| Compound | Space group | Case | Method | Result |
|---|---|---|---|---|
| Mg-Pt-Al compound MgPt2Al | P2_1, #4 | (001)-oriented surface, 14.9 Å film | WC | calculated band gap 0.00 eV |
| ordered In0.5Al0.5BSb2 | Cm, #8 | - | PET-OMat-S (machine-learned potential) | lowest optical phonon at the zone centre (negative if imaginary) 26.74 cm⁻¹ |
| ordered Zr0.5Ti0.5N(010) surface | Pmmn, #59 | 8.8 Å film | WC | calculated band gap 0.00 eV |
| Al2Ga2TeSeS2 | - | sheet | r2SCAN | mean distance to the nearest neighbour 2.408 Å; height between the outermost atoms 4.885 Å; lattice constant a 3.760 Å; lattice constant b 6.500 Å; mean distance from Ga to its 4 nearest neighbours 2.500 Å; mean distance from Al to its 4 nearest neighbours 2.424 Å |
| Sc2SeTe2(11-20) surface | P-6m2, #187 | 4.4 Å film | PET-OMat-S (machine-learned potential) | surface energy 0.46 J/m² |
| ordered Cd0.2Hg0.4Zn0.4Te(010) surface | Cm, #8 | 6.6 Å film | PBE | ionization energy 4.94 eV |
| ordered Si1.5Ge0.5C(010) surface | Cc, #9 | 15.2 Å film | PBEsol | work function 4.89 eV |
| ordered Mg0.5Zn0.5Si0.5Ge0.5O3 | R3, #146 | - | SevenNet-0 (machine-learned potential) | elastic constant C44 44.92 GPa; highest zone-centre vibration of the computed cell 717.8 cm⁻¹; energy of mixing from MgZnGe2O6 and MgZnSi2O6 in the R3 structure 9.902 meV/atom; Poisson's ratio (Hill average) 0.313; longitudinal speed of sound in a polycrystal 7.338 km/s; transverse speed of sound in a polycrystal 3.831 km/s |